Compound	System	Functional	Remark	Number of electrons the electrode gains from the defect, from Bader analysis	Lanthanum Bader charge [e]
La on Hf's site in a stack of monoclinic HfO2(001) between TiN(111) electrodes	2.7 Å from the electrode's outer plane at interface 1, at a site bonded to 6 O, 6.3×10¹³ per cm²	DFT (PBEsol)	one site in one model	0.34	1.81